Calculated properties

NbPd₂Al₃ [P4/mmm, No. 123], Mn_Nb, substituted fraction x = 1/4
functional: DFT (r2SCAN)
density of states N(E) averaged over approximately EF ± 0.4 eV: 0.351 states/eV per atom
spin polarisation in the vicinity of the Fermi level: -3.64 %
total spin magnetic moment of the cell: 3.174 μ_B
highest spin magnetic moment among all atomic sites: 3.688 μ_B

Au₆Cu₇ [R3̄m, No. 166], (101̄1) face, 12.6 Å thick film
functional: r²SCAN+SOC
remark: doubtful: it includes the strain energy of another functional's geometry
surface energy γ: 1.2 J/m^2

TlSe-type In₀.₅Ga₀.₅Te, Cd_In, substituted fraction x = 1/8
functional: DFT (r2SCAN)
lattice parameter a: 8.470 Å
c: 6.798 Å
doped-site bond distance d_avg, averaged over the 10 nearest neighbours: 3.491 Å
volumetric strain based on volume per atom: -1.544 %

La₃Co₃Sb [P6₃/m, No. 176]
functional: DFT-PBEsol
lowest optical phonon frequency at Γ (imaginary shown as negative): -51.40 cm-1

Cs6BiSbTe6 [R3m]
functional: hybrid DFT (HSE06)
hole effective mass mh* harmonically averaged over directions: 1.318 m_0
mixing energy relative to Cs₃SbTe₃ and Cs₃BiTe₃ in the R3m structure: 0.536 meV atom⁻¹

ordered In₀.₃₇₅Ga₀.₆₂₅Se₀.₅S₀.₅ [Pm, No. 6]
functional: PET-OMat-S+D3(BJ) (machine-learned potential)
formation enthalpy: -0.6 eV atom⁻¹

MgSnIn₄S₈ [R3m, No. 160], Si_In (4-fold site), substituted fraction x = 1/8
functional: DFT (LDA)
density of states N(E) averaged over approximately EF ± 0.4 eV: 0.213 states/eV per atom

RuCl₂Br [Cc, No. 9], neutral V_Cl (site 1 of 2), 32 atoms per supercell, pure elements as reference
functional: rVV10
E_form: 2.7 eV

KTlCl₂ [Fm3̄m, No. 225]
functional: DFT-PBEsol
elastic modulus C44: 9.12 GPa
Hill-averaged Poisson ratio: 0.298
polycrystalline longitudinal elastic wave velocity vl: 2.947 km/s
S-wave velocity of the polycrystalline material: 1.580 km/s
Debye temperature ΘD from the average sound velocity: 176.4 K

LaAuS₂ [C2/m, No. 12], (010) face, 9.2 Å thick film
functional: DFT-PBEsol
E_vac − E_VBM: 5.2 eV

BaIrIn₄ [Pmma, No. 51], Pb_In (next to 2 Ir), substituted fraction x = 1/16
functional: DFT (r2SCAN)
lattice parameter a: 8.689 Å
b-axis lattice constant: 4.453 Å
c: 8.007 Å
doped-site bond distance d_avg, averaged over the 2 nearest neighbours: 2.649 Å
volumetric strain based on volume per atom: 0.581 %

Sr₄BiBr₅ [C2/m, No. 12], neutral V_Br (site 3 of 3), 30-site supercell
functional: GW (G₀W₀@r²SCAN)
calculated widest gap in the density of states around EF: 1.383 eV
calculated energy separation between the highest filled and lowest empty states: 1.383 eV

SnPtS₂Se₂ [Cm, No. 8], freestanding sheet, 1L
functional: HSE06+BSE
electron–hole binding energy of the lowest direct excitonic state: 0.677 eV
lowest optically allowed excitonic transition energy: 1.697 eV

AgCu₂ [I4/mmm, No. 139], (110) face, 5.7 Å thick film
functional: hybrid DFT (HSE06)
density of states N(E) averaged over approximately EF ± 0.2 eV: 0.264 states/eV per atom

CaLa₂In₉ [P4/mmm, No. 123], neutral V_In (site 3 of 4), 24-site supercell
functional: r²SCAN+SOC
density of states N(E) averaged over approximately EF ± 0.4 eV: 0.486 states/eV per atom

Au₄Zn [R3̄m, No. 166], (101̄1) face, 10.0 Å thick film
functional: DFT (r2SCAN)
work function Φ: 4.8 eV

K₂MgCl₂I₂ [I4/mmm, No. 139], neutral Hᵢ, 35 atoms per supercell, pure elements as reference
functional: MACE-MPA-0 (machine-learned potential)
E_form: 1.8 eV

Sc₂TaRh₉ [P4/mmm, No. 123]
functional: DFT (r2SCAN)
density of states N(E) averaged over approximately EF ± 0.4 eV: 0.831 states/eV per atom

K2NiF4-type Ba₂ZrO₄
functional: DFT-PBEsol
calculated widest gap in the density of states around EF: 3.028 eV
calculated energy separation between the highest filled and lowest empty states: 3.028 eV

CaTi₂O₄ [Cmcm, No. 63], P_Ti, doped with 25% phosphorus
functional: r²SCAN+rVV10
density of states N(E) averaged over approximately EF ± 0.4 eV: 0.245 states/eV per atom

Ca₂H₃Br [P3̄m1, No. 164], (112̄0) face, 11.6 Å thick film
functional: DFT (LDA)
conduction band minimum below the vacuum level: 1.7 eV

Y3Cu9Al2 [C2/m], neutral Y vacancy (18-fold site), 28-atom cell
functional: rMS-RPBEl
density of states N(E) averaged over approximately EF ± 0.4 eV: 0.508 states/eV per atom

BaZn₂AlSn [I4mm, No. 107], (100) face, 9.2 Å thick film
functional: HSE12+SOC
work function Φ: 3.5 eV

BaCoNiP₂ [I4̄m2, No. 119], (100) face, 7.6 Å thick film
functional: hybrid DFT (HSE06)
remark: doubtful: it includes the strain energy of another functional's geometry
surface energy γ: 0.7 J/m^2